Computed values

crystal & symmetry & system & theory & result \\
\hline
Ag1 Se2 Sn1 & R-3m & In_Sn center, site fraction 1/7 & DFT (PBE) & energy of substitution -0.2 eV \\
L10 FePd(110) & - & film 3.8 angstroms in thickness & DFT (PBE) & magnetization M 1.8 μB/atom \\